Calculated properties

Ag2NaTe2(01-11) surface in P-3m1, No. 164 / r2SCAN / surface energy: 0.22 J/m2
O9Sr8 in Pmma, No. 51 / r2SCAN / density: 4.92 g/cm³ / energy above competing phases: 22 meV/atom / cohesive energy: 5.15 eV/atom
Zn5InGaO8 in P21/m / r2SCAN / formation energy: -1.75 eV/atom
ordered NaSe0.5S0.5 in P-3m1, No. 164 / r2SCAN+rVV10 / density: 2.85 g/cm³ / energy above competing phases: 9 meV/atom / cohesive energy: 3.01 eV/atom
KOTe2Ti2 in P4/mmm, No. 123 / r2SCAN+rVV10 / formation energy: -1.69 eV/atom
Li29MgZnO(CN2)15(NH2) in P1 / r2SCAN+rVV10 / bulk modulus: 50 GPa
In2Ni4O12RhRu in R3, No. 146 / r2SCAN / density: 6.80 g/cm³ / energy above competing phases: 83 meV/atom
LuBi3O6 in P21/m / r2SCAN+U / bulk modulus: 41 GPa
ordered Cd0.25Zn0.75O in Pmn2_1, No. 31 / r2SCAN+rVV10 / bulk modulus: 142 GPa
Ti8Ru13Ge7 in R3m, neutral Ti vacancy, Ti-rich / r2SCAN / formation energy: -0.21 eV
Mg4NbRh4Ga in Cmmm / r2SCAN / formation energy: -0.56 eV/atom
La2Ni2Sn3Sb in Pmma / r2SCAN / volume: 23.6 Å³/atom
In4O21P6 in C2, No. 5, carriers: electrons / HSE06 / electron mass in HSE06, in the lightest direction: 0.46 mₑ / electron mass in HSE06, in the heaviest direction: 0.52 mₑ / assured density-of-states mass of the electrons in HSE06: 0.48 mₑ / complexity factor of the electrons in HSE06: 1 / assured complexity factor of the electrons in HSE06: 1 / least vertical distance from the electrons' band to the next, near its edge, in HSE06: 1.39 eV
LiSr4BiTe3 in Pbcm, neutral Te vacancy / r2SCAN+rVV10 / change of the net moment by a vacancy: 0.00 μB
AgHfInS4 in Imma, No. 74 / r2SCAN+rVV10 / net magnetic moment: 0.00 μB/atom
Y3Sc7O14 in Amm2 / r2SCAN / formation energy: -3.72 eV/atom
Sr2ScAsO6 in Fm-3m / r2SCAN / volume: 11.9 Å³/atom
CRu2SiW3(100) surface in Fd-3m, No. 227 / r2SCAN / work function: 4.27 eV
O24PdSr8Zn15 in Pmm2, No. 25, NM calculation / HSE06 / formation energy: -1.84 eV/atom
Ag4O8STe in C2/c, No. 15 / r2SCAN / density: 6.14 g/cm³ / energy above competing phases: 34 meV/atom / cohesive energy: 3.62 eV/atom
ordered AlSb0.5As0.5 in I-42d, No. 122 / HSEsol / volume: 25.4 Å³/atom
SrSc2Hf4S12 in P-31m / r2SCAN+rVV10 / volume: 23.8 Å³/atom
Ti2FeCo3Ge2 in Pn-3m, neutral Fe vacancy / r2SCAN / change of the net moment by a vacancy: -1.88 μB
Th3W4N12 in Im-3 / r2SCAN / formation energy: -1.01 eV/atom